Calculated properties

Compound; Symmetry; Method; Remark; Result
ordered ZnTe₀.₂₅Se₀.₇₅; #215; Stillinger-Weber (force field); -; "shear modulus (Hill average) 32.85 GPa; Young's modulus (Hill average) 85.57 GPa; highest zone-centre vibration of the computed cell 323.4 cm⁻¹; energy of mixing from ZnTe and ZnSe in the F-43m structure 17.43 meV/atom"
Al2InGaP4; Pm; PBEsol; -; "shear modulus (Hill average) 41.84 GPa; Young's modulus (Hill average) 107.0 GPa; energy of mixing from In3GaP4 and Al3GaP4 in the Pm structure 7.739 meV/atom; Poisson's ratio (Hill average) 0.278; Vickers hardness (empirical estimate) 6.318 GPa; longitudinal speed of sound in a polycrystal 6.239 km/s"
ordered In₀.₇₅Ga₀.₂₅P; #6; PET-MAD-S 1.6 (machine-learned potential); -; "shear modulus (Hill average) 34.77 GPa; Young's modulus (Hill average) 89.07 GPa; Poisson's ratio (Hill average) 0.281; Vickers hardness (empirical estimate) 5.251 GPa; longitudinal speed of sound in a polycrystal 4.980 km/s; transverse speed of sound in a polycrystal 2.749 km/s"
BaSrZnTeO₆; #216; PBE; doubtful; "shear modulus (Hill average) 54.03 GPa; Young's modulus (Hill average) 139.6 GPa; Poisson's ratio (Hill average) 0.292; longitudinal speed of sound in a polycrystal 5.502 km/s; transverse speed of sound in a polycrystal 2.983 km/s; elastic Debye temperature 410.6 K"
B2 LiMg; Pm-3m; MACE-MPA-0 (machine-learned potential); -; "shear modulus (Hill average) 15.20 GPa; Young's modulus (Hill average) 37.70 GPa; elastic constant C11 32.36 GPa; elastic constant C12 20.12 GPa; elastic constant C44 27.48 GPa; Poisson's ratio (Hill average) 0.240"
Si₇Ge₃CSn₃; #8; PET-MAD-S 1.6 (machine-learned potential); -; "shear modulus (Hill average) 46.75 GPa; Young's modulus (Hill average) 116.2 GPa; highest zone-centre vibration of the computed cell 689.0 cm⁻¹; Poisson's ratio (Hill average) 0.243; longitudinal speed of sound in a polycrystal 5.686 km/s; transverse speed of sound in a polycrystal 3.312 km/s"
LaY₃Se₄; #221; PET-OMAD-S (machine-learned potential); -; "shear modulus (Hill average) 25.19 GPa; Young's modulus (Hill average) 68.57 GPa; highest zone-centre vibration of the computed cell 224.1 cm⁻¹; energy of mixing from LaSe and YSe in the Fm-3m structure 27.69 meV/atom; Poisson's ratio (Hill average) 0.361"
ordered Sn₀.₅Si₀.₅O₂; #20; PBEsol; -; "shear modulus (Hill average) 15.83 GPa; Young's modulus (Hill average) 31.54 GPa; Poisson's ratio (Hill average) -0.004; longitudinal speed of sound in a polycrystal 2.972 km/s; transverse speed of sound in a polycrystal 2.105 km/s"
Al7InP4As2Sb2; Cm; PET-OMAD-S (machine-learned potential); -; "shear modulus (Hill average) 33.12 GPa; Young's modulus (Hill average) 85.13 GPa; highest zone-centre vibration of the computed cell 411.6 cm⁻¹; energy of mixing from In4P2AsSb and Al4P2AsSb in the Pm structure 5.629 meV/atom; Poisson's ratio (Hill average) 0.285; Vickers hardness (empirical estimate) 5.002 GPa"
Co₃NiGeSi₃; #6; PET-OMat-S (machine-learned potential); -; "shear modulus (Hill average) 78.85 GPa; Young's modulus (Hill average) 205.2 GPa; highest zone-centre vibration of the computed cell 410.5 cm⁻¹; Poisson's ratio (Hill average) 0.301; longitudinal speed of sound in a polycrystal 6.447 km/s; transverse speed of sound in a polycrystal 3.440 km/s"
Zn₄CdHgS₆; #6; MACE-MPA-0+D3(BJ) (machine-learned potential); -; "shear modulus (Hill average) 23.07 GPa; Young's modulus (Hill average) 62.37 GPa; highest zone-centre vibration of the computed cell 327.0 cm⁻¹; energy of mixing from Cd5HgS6 and Zn5HgS6 in the Pm structure 6.999 meV/atom; Poisson's ratio (Hill average) 0.352; longitudinal speed of sound in a polycrystal 4.508 km/s"
Cd₄SeS₂Te; #6; PET-OMat-S (machine-learned potential); -; "shear modulus (Hill average) 13.80 GPa; Young's modulus (Hill average) 37.48 GPa; highest zone-centre vibration of the computed cell 244.5 cm⁻¹; energy of mixing from Cd4S3Te and Cd4Se3Te in the Amm2 structure 4.472 meV/atom; Poisson's ratio (Hill average) 0.358; longitudinal speed of sound in a polycrystal 3.508 km/s"
RuCuAl₄; #166; PET-OMat-S (machine-learned potential); -; "shear modulus (Hill average) 30.93 GPa; Young's modulus (Hill average) 84.48 GPa; elastic constant C11 144.8 GPa; elastic constant C12 82.24 GPa; elastic constant C13 81.83 GPa; elastic constant C33 163.4 GPa"
MnFeNi₂; #119; MACE-MPA-0 (machine-learned potential); -; "shear modulus (Hill average) 86.49 GPa; Young's modulus (Hill average) 219.7 GPa; elastic constant C11 247.8 GPa; elastic constant C12 146.4 GPa; elastic constant C13 114.2 GPa; elastic constant C33 203.6 GPa"
CoPt₂Ni₃; #12; PET-OMat-S (machine-learned potential); -; "shear modulus (Hill average) 94.01 GPa; Young's modulus (Hill average) 244.9 GPa; Poisson's ratio (Hill average) 0.303; longitudinal speed of sound in a polycrystal 4.928 km/s; transverse speed of sound in a polycrystal 2.622 km/s; elastic Debye temperature 374.3 K"
SnGe2Se2Te; P3m1; PBE; -; "shear modulus (Hill average) 21.52 GPa; Young's modulus (Hill average) 53.16 GPa; elastic constant C11 84.00 GPa; elastic constant C12 21.11 GPa; elastic constant C13 20.58 GPa"